Calculated properties

BLYP run on ZrHgS2 in R-3m, (11-20) surface, 7.2 Å film finished: ionization potential (IP) = 4.35 eV
DSH run on benitoite-type BaSi₄O₉, Ge atom occupying an O lattice site (2-fold site), 1 out of 18 finished: theoretical widest band gap in the vicinity of the Fermi level = 4.255 eV, theoretical E_LUMO − E_HOMO = 4.255 eV
HSEsol run on (112̄0) Mn₄NiAuN₂ surface in P6̄m2, hexagonal, film 4.2 angstroms in thickness (remark: doubtful) finished: work function φ = 4.04 eV
MACE-MPA-0 (machine-learned potential) run on LaAg2SnGe in I4mm, Ga substituting for Ge, 1 in 5 finished: substitution energy = -0.07 eV
r2SCAN run on (100) stannite Cu₂CdGeS₄ surface, film 8.2 angstroms in thickness finished: mean nearest-neighbour distance = 2.239 Å, geometric slab thickness excluding atomic radii = 8.281 Å, shortest interatomic distance d_min = 2.144 Å
rVV10 run on GeAs₂Te₄ in R3̄m, rhombohedral, Cu atom occupying a Ge lattice site, 1 out of 4 finished: substitution energy = 0.61 eV
PBEsol run on (101) Ru₂NiAl₃ surface in P4/mmm, tetragonal, film 8.4 angstroms in thickness finished: work function φ = 4.05 eV
HSE06 run on KCa₂BiO₅ in Immm, orthorhombic finished: cell volume per atom = 15.4 Å³ per atom